Simulation summary

Within HSE06, tetragonal (P42/nmc) HfO2 with Al on 9.38% of the cation sites and V on 9.38% of the cation sites (stress-free, one quasi-random Hf26Al3V3O64 cell) (remark: the same calculation in r2SCAN+rVV10 missed its lab check; the tetragonal cell is distorted, and is tetragonal only on average) is found to have an average clamped static dielectric constant of 25.4, a lowest eigenvalue of the clamped static dielectric tensor of 17.3, a second-largest principal static permittivity at constant strain of 24.7 and a largest principal static dielectric constant at fixed strain of 34.0. Within RPBE//r²SCAN+rVV10, S-covered Nb(110) at a coverage of 19.6 S atoms/nm², starting from the clean surface (periodic surface cell, 0.92 nm² in area) (remark: a rebuilt layer, which a real surface needn't reach; r2SCAN+rVV10 missed its lab check on level shifts) is found to have a vacuum level relative to the Fermi level of 4.65 eV and a work function change upon surface modification of 0.27 eV. Within transition-state theory on r²SCAN+rVV10, one H2O molecule in GeSe2 (amorphous) (at the limiting aperture of a single model cell, centered 1.84 Å from the closest atom of the undeformed glass, with a nearest contact of 2.30 Å from diffusant H to network Se) (remark: not checked against measurements; a learned potential made the glass; may hold only below about 10^3 Pa; a lower path may be missing; uncertain by an order of magnitude or more; a real film may be far more permeable) is found to have a log10 permeability coefficient (mol m⁻¹ s⁻¹ Pa⁻¹) for that cell at 25 °C, dilute gas of -16.1. The ligand transfer F* + Si(CH3)3(OCH3) → OCH3* + SiF(CH3)3, which hands OCH3 to a top Li atom (originally bonded to 5 F) on LiF(100) (periodic surface cell, 1.18 nm² in area) was studied in RPBE//r²SCAN+rVV10 (remark: r2SCAN+rVV10 missed its lab check on barriers; a lower path may exist; a surface atom is also pulled from its site), where its reaction barrier with respect to the adsorbed reactant equals 2.17 eV, its TS energy relative to separated reactants equals 2.47 eV and its reverse activation energy from the adsorbed products equals 0.39 eV. an interstitial B atom in the subsurface layers of the Al/Ru-terminated RuAl(110) slab (1.3 B/nm², most stable site at depth ≤ 2.15 Å) was studied in rev-vdW-DF2, where its B vibrational frequency (lowest of three modes, frozen lattice) equals 537 cm^-1, its B vibrational frequency (second highest of three modes, frozen lattice) equals 554 cm^-1 and its highest of the three B normal-mode frequencies in a rigid host equals 672 cm^-1. Within r²SCAN, the phosphorus-magnesium pair (P_In–Mg_In) in zinc-blende indium phosphide (charge 0, C1 symmetry, local vibrational mode: the 2nd highest of 12 found about its light atoms) (remark: further local modes may be missing) is found to have a proportion of the vibrational mode's kinetic energy localised on the magnesium of the defect of 0.42, a fraction of the mode's kinetic energy on a P atom 2.51 Å from the defect's Mg atom (larger fraction of 2 such atoms) of 0.26, a lesser of the fractional contributions to the mode kinetic energy from the 2 P neighbours 2.51 Å away from the Mg of the defect of 0.20 and a vibration angle of the defect's Mg atom from a ⟨110⟩ direction of 3 degrees. an As dangling bond backed by one each of Al, Ga and In, with an O atom added, near the interface of Al2O3 on As-terminated In0.5Ga0.5As(001) (within In0.5Ga0.5As at 0.8 Å from interface 2, formed by Al2O3 and the lower In0.5Ga0.5As(001) surface terminated by arsenic) was studied in HSE06 (remark: one site in one model; a lower structure may be missing; the passivant also bonds to other atoms; this method missed its lab check), where its (+1/-1) charge transition level above the VBM of In0.5Ga0.5As equals 0.42 eV. Within PBEsol on r²SCAN geometries, Ge on Zr's site in amorphous Ru50Zr50 (mean over sites) (remark: the same calculation in r2SCAN missed its lab check; a learned potential made the glass; only 1 site gave a value; sites were chosen for an easy hop of the host's atom) is found to have an excess activation energy of vacancy-mediated hopping over Zr's own (hop barrier difference less vacancy binding) of -0.19 eV. The manganese-indium pair (Mn_Ga–In_Ga) in hexagonal gallium nitride (-1 charge state, S = 5/2, symmetry close to Cs) was studied in HSE06, where its sum of Ga atomic spin populations equals 0.11 electrons, its sum of In atomic spin populations equals 0.01 electrons, its sum of Mn atomic spin populations equals 4.56 electrons and its sum of N atomic spin populations equals 0.33 electrons. The etch step (*O)2SiF2 + HF(g) → (*O)SiF3 + *OH (HF breaking the Si-O back bond, with a neighbouring group of the surface as the proton's relay; once the site has reacted with 1 HF) on a-SiO2 slab carrying 1.4 free OH per nm² of surface (at the Si atom initially bonded to two F (1.58, 1.58 Å) and two O (1.59, 1.60 Å), 1.60 Å bond cleaved, 1.45 nm² surface cell) was studied in r²SCAN+rVV10 (remark: this method missed its lab check on barriers; in some methods the barrier is that of a needless saddle; one patch of a glass that a learned potential made; one site of one small amorphous model; other bonds change too; the surface is metastable, as it has a lower form), where its reaction barrier measured from the adsorbed initial state equals 1.41 eV and its effective barrier (largest energy rise from an earlier to a later state along the pathway) equals 1.41 eV. Within LAK on r²SCAN geometries, an O atom (bonded to 3 Ga at 1.86 to 2.07 Å) in amorphous ternary oxide containing indium and gallium in a mole ratio of 2 to 1 (pristine, quenched model 5) (remark: such values missed their lab check; a learned potential made the glass) is found to have a ¹⁷O quadrupole coupling constant (C_Q) of -4.04 MHz. An O atom (neighbours Zn at 1.92 Å (which has 4 O), In at 2.06 Å (5 O), In at 2.18 Å (5 O), In at 2.59 Å (4 O); 3.6 Å from the defect) at an O vacancy (charge 0; the missing O was bonded to 2 In, 1 Ga and 1 Zn; nearest metals In at 1.7 Å, In at 1.9 Å, Zn at 2.6 Å, Ga at 3.2 Å and Ga at 3.3 Å) in amorphous 5:1:3 indium-gallium-zinc oxide was studied in r²SCAN (remark: such values missed their lab check; a learned potential made the glass), where its ¹⁷O quadrupole coupling constant (C_Q) equals 3.04 MHz and its EFG tensor asymmetry equals 0.34.